First-principles data

Within r2SCAN, the neutral C interstitial (C(i)) in Ga10NiCoSc2 (P4/mmm, no. 123) (28-atom cell) is found to have an electronic density of states near the Fermi level (within about 0.4 eV) of 0.312 states/eV per atom.

Within PBEsol, IrFe2 (001) (C2/m, no. 12) (17.5 Å film) is found to have an electronic density of states near the Fermi level (within about 0.2 eV) of 1.224 states/eV per atom, a spin polarization ratio near the Fermi energy of 6.55 % and a largest local magnetic moment (spin contribution) of 2.523 Bohr magnetons.

Within HSE06, the (010) surface of Cu2CdIn2Se5 (Cm) (4.1 Å film) (remark: doubtful: it includes the strain energy of another functional's geometry) is found to have a surface energy of 0.28 J/m².

Neutral Cu on the Po site (Cu(Po)) in CuBa2PoO6 (Fm-3m, no. 225) (40-atom cell, from the pure elements) was studied in MS-B86bl (remark: doubtful: it includes the strain energy of another functional's geometry), where its formation energy E_f equals 3.14 eV.

Within r2SCAN, the neutral Ni vacancy (V(Ni)) in Ni2W (Immm, no. 71) (27-atom cell) is found to have an electronic density of states near the Fermi level (within about 0.4 eV) of 0.604 states/eV per atom.

CuPt2Co (10-10) (R-3m, no. 166) (7.8 Å film) was studied in PBEsol, where its surface energy equals 2.19 J/m².

Within sX-LDA, a (11-20)-oriented surface of lead selenide (PbSe) (P63/mmc, no. 194) (6.3 Å film) (remark: doubtful: it includes the strain energy of another functional's geometry) is found to have a surface energy of 0.59 J/m².

Within r2SCAN, Sn2Ti3Zr3 (Pm, no. 6) is found to have an electronic density of states near the Fermi level (within about 0.4 eV) of 0.939 states/eV per atom and a ΔH_mix relative to Ti3Sn (Pmmn) and Zr3Sn (Pmmn) of 30.59 meV atom⁻¹.

InHfSc2 (110) (P4/mmm, no. 123) (6.9 Å film) was studied in r2SCAN, where its workfunction equals 3.77 eV.

N-site F (F(N)) in ZrTiCN (R3m, no. 160) (1 in 7) was studied in r2SCAN, where its energy of substitution equals -0.94 eV.

Within vdW-DF2, a neutral Si vacancy (site 6 of 6) in SnSi3C (R3m) (40-atom cell, from the pure elements) (remark: doubtful: it includes the strain energy of another functional's geometry) is found to have a formation energy E_f of -1.75 eV.

Hg2Zn3SeS2Te2 (Cm) was studied in Stillinger-Weber (force field), where its transverse sound velocity v_t of the polycrystalline aggregate equals 2.031 km s⁻¹ and its Θ_D (elastic) equals 229.6 K.

A neutral Ga-on-Zn antisite (site 3 of 3) in Sr2Zn4Ga3Ge (C222) (30-atom cell) was studied in r2SCAN, where its electronic density of states near the Fermi level (within about 0.4 eV) equals 0.320 states/eV per atom.

The neutral As vacancy (V(As)) (5-fold site) in Cu4Sr2GeAs3 (P-4m2, no. 115) (30-atom cell) was studied in N12, where its electronic density of states near the Fermi level (within about 0.4 eV) equals 0.352 states/eV per atom.

CoPtGe (11-20) (P3m1, no. 156) (6.1 Å film) was studied in PBEsol, where its mean nearest-neighbour distance equals 2.409 angstrom, its z_max − z_min of the slab's atomic positions equals 4.976 angstrom and its shortest interatomic distance equals 2.309 angstrom.

Within r2SCAN+rVV10, Cu2Ni7La3 (100) (C2/m, no. 12) (12.3 Å film) is found to have an electronic density of states near the Fermi level (within about 0.2 eV) of 0.634 states/eV per atom.